Computed values

DFT (r2SCAN) gives TmPtScO₅ (thulium platinum scandium oxide) (P3m1) a density of 8.55 g/cm³ and an energy above competing phases of 69 meV/atom.

DFT (r2SCAN) predicts that a (0 1 0) slab of Pt₃Ga₂As (platinum gallium arsenide) (Pnma) has a surface energy of 1.15 J/m².

DFT (r2SCAN) gives Ti₂FeN (titanium iron nitride) (P4/nmm) a density of 6.14 g/cm³, an energy above competing phases of 49 meV/atom, a cohesive energy of 5.79 eV/atom and a states at Fermi level of 0.31 per eV per atom.

DFT (r2SCAN) predicts that Tl₂ScTiTe₄ (thallium scandium titanium telluride) (P2/m) has a calculated band gap of 0.00 eV.

DFT (r2SCAN) predicts that Mg₅I₂O₁₂ (R3̄) has a density of 4.68 g/cm³, an energy above competing phases of -46 meV/atom and a cohesive energy of 4.14 eV/atom.

r2SCAN+rVV10 gives La₂ZnZrO₆ (lanthanum zinc zirconium oxide) (Cmc2₁) a density of 6.30 g/cm³ and a cohesive energy of 6.65 eV/atom.

DFT (r2SCAN) predicts that the (112) surface of TiMnH (Pmma) has a surface energy of 1.79 J/m².

DFT (r2SCAN) gives ZrNbMn3Al (P63mc) an energy of formation of -0.23 eV per atom.

r2SCAN+rVV10 gives Ni₃GaP₃ (nickel gallium phosphide) (I4/mmm) a density of 5.73 g/cm³, an energy above competing phases of 264 meV/atom, a cohesive energy of 4.31 eV/atom and a states at Fermi level of 0.54 per eV per atom.

r2SCAN+rVV10 predicts that Be3Al2C3 (P63/mmc) has a calculated band gap of 0.34 eV.

DFT (r2SCAN) predicts that B₂N₂Se (P1) has a net moment of 0.00 μB per atom.

r2SCAN+D4 predicts that a (0 1 1) slab of C₂₆H₂₆O₂N₁₀S₁₄ (P1̄) has an ionization potential of 4.23 eV.

DFT (r2SCAN) predicts that TaV2C2 (I4/mmm) has an energy of formation of -0.52 eV per atom.

HSE06 fit to orders, Monte Carlo predicts that ilmenite-type MnGeO3 (R-3) (transition: Néel) has a Néel temperature by the fit to orders in HSE06 of 98 K. As measured, it has a Néel temperature of 120 K (ilmenite, magnetic susceptibility).

r2SCAN+U gives a (011̄2) slab of CrMoO₃ (chromium molybdenum oxide) (R3̄) an ionization potential of 4.91 eV.

DFT (r2SCAN) gives Ta₂Ge (tantalum germanide) (I4/mcm) a volume of 16.7 Å³ per atom.